Ba$_3$Hf$_2$O$_7$ (I4/mmm, #139), +1.5% biaxial strain in the (100) plane by DFT-r2SCAN → lowest zone-centre optic mode frequency (negative when imaginary) 62.13 cm^-1, average electronic part of the relative permittivity 4.137, directionally averaged long-wavelength refractive index 2.034
LaGd2In3 (P4/mmm) by DFT-r2SCAN → lowest zone-centre optic mode frequency (negative when imaginary) 55.31 cm^-1